First-principles data

Formula; Space group; System; Functional; Remark; Result
4H-CSi; P63mc, no. 186; complex formed by a missing carbon atom and substitutional magnesium on the silicon site, 4H polytype, charge -1, spin 1/2, on the hexagonal site of C and the quasi-cubic site of Si, about Cs symmetry, nucleus: Si with 3 C at 1.87 to 1.91 Å, 3.2 Å from the atom with the most spin, mean of 2 alike; DD-PBE0 on HSE06 geometries; the isotropic part lacks core polarization; "isotropic part of the ²⁹Si hyperfine tensor -63.1 MHz; ²⁹Si dipolar hyperfine coupling T (A∥ = a_iso + 2T) -9.43 MHz"
aqueous conversion of [MoO2(C4H3O6)(OH)(H2O)]²⁻ (distorted octahedral, singlet, ligand bound by 1 alcohol O and 1 carboxyl O, protonated at alcohol O) to [MoO2(C4H3O6)(OH)]²⁻ (octahedral, singlet, ligand bound by 1 alcohol O and 2 carboxyl O, protonated at alcohol O); -; "balanced by liquid water; ligand, in any protonation state: L-tartrate"; LC-ωPBE-D3(BJ)/SMD//B3LYP-D4 with no outer waters; not checked against measurements; change in standard Gibbs free energy at 25 °C -12.8 kJ mol⁻¹
the reaction SiI3OCH(CH3)2* → SiI2OCH(CH3)2* + I* on Si-terminated C49-TiSi2(021) (axes a < c < b); -; -; harmonic transition-state theory on optB88-vdW//rev-vdW-DF2; the same calculation in rev-vdW-DF2 missed its lab check on barriers; "lg(k_fwd/s⁻¹) at 200 °C 12.3; lg(k_fwd/s⁻¹) at 300 °C 12.3; lg(k_fwd/s⁻¹) at 400 °C 12.4; lg(k_rev/s⁻¹) at 300 °C, site-normalised, unit coverages 0.3; log10 of the reaction probability per gas-surface collision at 300 °C 0.0"
gas-phase dissociation SiMe2(NHMe) → SiMe(NHMe) + CH3; -; -; PBE0-D3(BJ)//ωB97X-D3(BJ); not checked against measurements; D_0 2.14 eV
Cu; Fm-3m; free-standing 0.88 nm thick (110) film, 7 atomic layers; PBEsol on rescaled r2SCAN geometries; -; density of states at the Fermi level 0.301 states/(eV atom)
Ga at the Σ9 (221)[1-10] symmetric tilt grain boundary in fcc Ag; -; one solute atom per 0.76 nm²; r2SCAN; only its sign was checked against measurements; "Rice-Wang change in work of separation per solute atom, solute at its most stable site on either fracture surface (negative if embrittling) 0.02 eV; Δ(2γ_int), solute at its most stable site on either fracture surface 0.00 J m-2"
reaction Ir(EtCp)(cod)(g) + 15 (CH3)2NNH2(g) → Ir(s) + 15 CH3NCH2(g) + 15 HCN(g) + 51/2 H2(g); -; cod: 1,5-cyclooctadiene; rev-vdW-DF2; this method missed its lab check, putting depositions too far uphill; "reaction energy (electronic) 28.49 eV; reaction Gibbs energy at 200 °C with all gaseous species at partial pressures of 1 bar -6.64 eV; reaction Gibbs energy at 300 °C with all gaseous species at partial pressures of 1 bar -12.41 eV; reaction Gibbs energy at 400 °C with all gaseous species at partial pressures of 1 bar -18.26 eV"
N on O's site in amorphous In-Ga oxide (In:Ga = 3:1); -; at an O site originally bonded to Ga at 1.84 Å, Ga at 1.88 Å, In at 2.18 Å; HSE06 (relaxed in HSE06); "a learned potential made the glass; not checked against measurements, and a related check on crystals missed; one site in one model"; "(+/0) CTL below the CBM 0.32 eV; (0/−) CTL below the CBM 0.63 eV; (+/−) CTL above the VBM 1.83 eV; (+/0) CTL above the VBM 1.99 eV; (0/−) CTL above the VBM 1.68 eV"
fluorosilicate glass (SiOF) with 7% F (modelled as Si36F8O68); -; one NH3 molecule, at one cell's lowest site, centred 1.19 Å from the nearest atom of the undisturbed glass, closest contact N to Si 1.97 Å; PBE0-D3(BJ) on r2SCAN+rVV10 geometries; "not checked against measurements; the glass is a bond-switching model"; E_sol (vs. free gas, < 0 if bound) -0.44 eV
hydroxylated α-Al2O3(0001), with 15.3 bridging OH per nm²; -; "band of the bend of OH bonded to two Al (the 3rd highest in wavenumber of 4 such; 2 modes per cell) at the reacting site before the step O-H* + O-MoF5* → (O)2MoF4* + HF (earlier: MoF6 binds at O-H and loses F as HF), 1.4 nm² cell"; PBEsol; "not checked against measurements; less sure, as it couples to atoms that were held; rough, from few k-points"; integrated IR absorption intensity per cell, summed over both in-plane polarisations 570 km/mol
Si-I; -; titanium at a substitutional site, charge -1, spin 1/2, about D2d symmetry, nucleus: Si with 4 Si at 2.34 to 2.36 Å, 5.98 Å from the atom with the most spin, mean of 8 alike; PBEsol on HSE06 geometries; sensitive to the k-mesh; Voronoi atomic spin population ρ 0.005 electrons
ferroelectric orthorhombic (Pca2_1) Hf0.5Zr0.5O2(001) sandwiched between short-circuited Si-terminated MoSi2(001) electrodes; -; 8 cation planes thick, ordered alloy, tetragonal MoSi2 strained to fit the film, abrupt single-domain model, polarization counted from cubic fluorite; RPBE on r2SCAN+rVV10 geometries; "the same calculation in r2SCAN+rVV10 missed its lab check; includes any change in the interface's bonding"; Φ_n(P away from electrode) − Φ_n(P toward electrode) -0.66 eV
TiO2 in the rutile structure; -; (100) film at -2% biaxial strain, space group Pnnm, the ideal rutile cell's axes; LDA; the same calculation in PBEsol on the r2SCAN+rVV10 structure missed its lab check; "high-frequency dielectric constant along a 7.47; b-axis optical permittivity 7.17; ε_∞ along c 8.82"
an O vacancy in amorphous Ga-Zn oxide (Ga:Zn = 1:5); -; mean over samples, Fermi level at the conduction band minimum, against ½O2; DD-PBE0; "a learned potential made the glass; not checked against measurements"; formation plus migration energy for long-range diffusion, from the lowest-energy site, charge state +2 5.32 eV
gas-phase conversion of MoOCl4 to MoO(SiCl3)Cl3 via silylation by SiHCl3 with release of HCl; -; -; r2SCAN-D4//ωB97X-D3(BJ); not checked against measurements; ΔH_rxn at 298 K 57.3 kJ mol⁻¹
Al(N(CH3)2)3* + RuCl4* → Al(N(CH3)2)3Cl* + RuCl3* on the Al-terminated RuAl(100) surface; -; -; rev-vdW-DF2; "this method puts whole depositions too far uphill; a bond is so stretched that an adsorbate may be little more than its pieces"; ΔE_rxn (species adsorbed separately) -0.36 eV
amorphous In-Ga-Zn oxide (In:Ga:Zn = 1:3:2); -; "Zn atom (bonded to 4 O; 3.03 Å from the defect) at interstitial H (charge +1; as a hydroxyl; nearest metals Zn at 2.5 Å, In at 2.7 Å, Zn at 2.8 Å, Ga at 3.0 Å and Zn at 3.0 Å)"; r2SCAN; "not checked against measurements; a learned potential made the glass; without the cell's charged background, about 0.2 eV higher per unit of positive charge; with the core hole its sign may differ"; "initial-state Zn 1s core-level binding energy shift relative to the Zn average in the defect-free film -0.55 eV; initial-state contribution to the Zn 1s binding energy shift, referenced to the same atom with no defect present 0.14 eV"
ScAl; Pm-3m; H trapped at a vacancy of Al; PBEsol on rescaled r2SCAN geometries; not checked against measurements; "base-10 logarithm of the number of vacancies per host atom needed to bind half of the hydrogen atoms at 100 °C -8.5; base-10 logarithm of the number of vacancies per host atom needed to bind half of the hydrogen atoms at 400 °C -5.0; base-10 logarithm of the number of vacancies per host atom needed to bind half of the hydrogen atoms at 800 °C -3.3"
pair of neutral Cl and Kr atoms in vacuum; -; lowest-energy electronic solution found, vs. two non-interacting atoms; scalar-relativistic LDA; not checked against measurements; "interaction energy at a separation of 0.2 Å 11250.1 eV; interaction energy at a separation of 0.25 Å 6889.5 eV; interaction energy at a separation of 0.3 Å 4480.8 eV; interaction energy at a separation of 0.35 Å 3082.7 eV; interaction energy at a separation of 0.4 Å 2222.0 eV; interaction energy at a separation of 0.45 Å 1633.1 eV"
AlP (aluminum phosphide); F-43m, no. 216; slip by 1/2[1-10] on the (111) plane, glide set; PBEsol on r2SCAN geometries; not checked against measurements; γ_usf, relaxed parallel as well as perpendicular to the slip plane 1423 mJ/m²
Si0.5Ge0.5(100), with OH on each dimer's Si and H on its Ge, on alternate sides of the row; -; reaction Ge-H* + BuSH → Ge-SBu* + H2 (BuSH = butanethiol), 1.22 nm² cell; ωB97M-V//r2SCAN+rVV10; "r2SCAN+rVV10 missed its lab check on barriers; one random arrangement of the alloy"; "activation barrier from the adsorbed state 1.87 eV; transition-state energy relative to the separated reactants 1.21 eV"
a-In–Ga–Zn–O with cation ratio In:Ga:Zn = 2:2:1; -; "Ga atom (bonded to 4 O; 3.87 Å from the defect) at interstitial H (charge -1; as H on metal; nearest metals Ga at 1.6 Å, Ga at 2.4 Å, Zn at 2.5 Å, Zn at 3.0 Å and In at 3.5 Å)"; HSE06 on r2SCAN geometries; "such values missed their lab check; a learned potential made the glass; usually not the lowest form at this charge; includes a lasting rearrangement of the glass"; C_Q (e²qQ/h) of ⁷¹Ga -27.2 MHz
the gas-phase dissociative ionization e⁻ + GeMe3(vinyl) → GeMe2(vinyl) + CH3⁺ + 2 e⁻; -; -; r2SCAN-D4//ωB97X-D3(BJ); not checked against measurements; thermodynamic threshold (T = 0 K) 13.23 eV
MgCl2(10-14); -; reaction Mg(hfac)2* → Mg vacancy + Mg(hfac)2(g) at a top Mg atom (originally bonded to 5 Cl), 1.56 nm² cell; r2SCAN+rVV10; not checked against measurements; desorption energy of the volatile etch product 2.31 eV